DFT (r2SCAN) gives TaSi (space group Pnma) (+1% uniaxial strain along [001]) a density of states within about 0.2 eV of the Fermi level of 0.463 states/eV per atom, an energy relative to the unstrained cell of 1.598 meV/atom and a uniaxial stress, positive in tension of 3.334 GPa. DFT-PBEsol predicts that CoSi$_{2}$ (space group I4/mcm) has a density of states within about 0.2 eV of the Fermi level of 0.350 states/eV per atom. DFT (LDA) predicts that TaPd$_{2}$ (space group Cmcm) (+0.8% biaxial strain parallel to (001)) has a density of states within about 0.2 eV of the Fermi level of 0.805 states/eV per atom, an energy relative to the unstrained cell of 2.734 meV/atom and a mean in-plane stress, positive in tension of 2.588 GPa. rVV10 predicts that Cr$_{2}$CSn (space group P6$_{3}$/mmc) has a density of states within about 0.2 eV of the Fermi level of 0.798 states/eV per atom, a spin polarisation near the Fermi level of 13.80 % and a largest spin moment on one atom of 0.951 μB.